DFT results

[HSE] disilicon dinitride oxide (Cmc2₁, No. 36), Va_N–B_Si complex, charge -1, spin 1/2, about C1 symmetry, nucleus: Si with 1 O at 1.64 Å and 3 N at 1.71 to 1.75 Å, 4.84 Å from the atom with the most spin (remark: this charge is never the stable one; the isotropic part lacks core polarization): principal ²⁹Si hyperfine value (smallest in size) = -23.6 MHz, principal ²⁹Si hyperfine value (middle in size) = -23.8 MHz, principal ²⁹Si hyperfine value (largest in size) = -28.8 MHz
[HSE06-D3(BJ) on r2SCAN+rVV10 geometries] one N2 molecule on free-standing monolayer 1H-MoS2 with one Mo vacancy, chemisorbed (remark: one such state, which may not be the lowest): calculated gap between the filled and empty levels at Γ (in a periodic sheet of 80 atoms) = 0.72 eV